Simulation summary

Calculations on MnCs₂O₃ (#74) with r2SCAN+U yield a formation energy of -1.7 eV per atom. Calculations on PtAgKF₆ (#216) with r²SCAN yield a density of 5.83 g/cm³ and a cohesive energy of 3.51 eV/atom.